compound  space group  case  functional  remark  result
CaPdZn  Imma  -  r2SCAN+rVV10+SOC  -  ΔHf -0.59 eV/atom
TaMo3  P4/mmm  -  r²SCAN  -  V/N 16.2 Å³/atom
C3IN  P21/m  on the lattice of C3BrN  DD-r2SCANH  -  calculated E_gap 4.97 eV
Ta5ZrCN2  P3m1  -  PET-OMat-S (machine-learned potential)  -  V/N 14.0 Å³/atom
Cs2PdF6  P-3m1  at 5 GPa  TPSSh  -  calculated minimum direct band gap 3.727 eV
Zn5S4Se  I-4  -  r²SCAN  -  a 8.606 Å; length of lattice vector c 5.444 Å; volumetric mass density 4.399 g/cm3; average nearest-neighbour interatomic distance 2.344 Å
MgHfO3  R-3  -  HSE06+BSE  -  binding energy of the lowest zero-momentum exciton 0.997 eV; energy of the first bright exciton 5.862 eV; real part of the complex refractive index at 589 nm with excitonic effects 2.030
IrIn6  P4/mmm  +3% biaxial strain in the (110) plane  HISS  doubtful  E(ε) − E(0) 9.722 meV atom⁻¹
Hf3PtSe8  P-3m1  -  rVV10  -  compression modulus 38 GPa
In3Al3NP5  P3m1  at 4.5 GPa  GGA-PBEsol  -  calculated E_gap 0.00 eV
FeAg2Cu  P4/mmm  -  PET-OMat-S (machine-learned potential)  -  V/N 14.9 Å³/atom
Sn2Se  P63/mmc  -  HSE  -  lowest ω_opt(Γ) (< 0 if imaginary) -58.43 cm⁻¹